| compound | symmetry | system | method | density of states within about 0.2 eV of the Fermi level [states/eV per atom] | mean Fermi velocity [10⁵ m/s] |
|---|---|---|---|---|---|
| orthorhombic Mo₂AlRh | Cmmm, #65 | constrained to the Mo₂IrRh lattice | DFT-LDA | 0.765 | 3.722 |